When monoclinic SSe2 (space group C2) is calculated with r2SCAN+rVV10 and r2SCAN, the Raman shift of the strongest line is 331 cm^-1, the area fraction of the most intense Raman line in per cent is 29, the Raman efficiency of the strongest peak is 7900 ×10⁻⁹ per cm per sr, the spectrally integrated Raman efficiency (all bands) is 27000 ×10⁻⁹ per cm per sr and the average ion-clamped dielectric constant is 8.19.
When monoclinic Ag2CdS2Se2Si (space group C2) is calculated with r²SCAN, the Raman shift of the strongest line is 298 cm^-1, the area fraction of the most intense Raman line in per cent is 30, the Raman efficiency of the strongest peak is 1300 ×10⁻⁹ per cm per sr, the spectrally integrated Raman efficiency (all bands) is 4500 ×10⁻⁹ per cm per sr and the average ion-clamped dielectric constant is 6.47.
When Cd3ZnTe4 (space group I-42m) is calculated with r2SCAN+rVV10 and r2SCAN, the Raman shift of the strongest line is 50 cm^-1, the area fraction of the most intense Raman line in per cent is 42, the Raman efficiency of the strongest peak is 290 ×10⁻⁹ per cm per sr, the spectrally integrated Raman efficiency (all bands) is 680 ×10⁻⁹ per cm per sr and the average ion-clamped dielectric constant is 7.60.
When cubic strontium calcium gold antimonide SrCaAuSb (space group F-43m) is calculated with r2SCAN+rVV10 and r2SCAN, the Raman shift of the strongest line is 154 cm^-1, the area fraction of the most intense Raman line in per cent is 64, the Raman efficiency of the strongest peak is 11000 ×10⁻⁹ per cm per sr, the spectrally integrated Raman efficiency (all bands) is 17000 ×10⁻⁹ per cm per sr and the average ion-clamped dielectric constant is 23.21.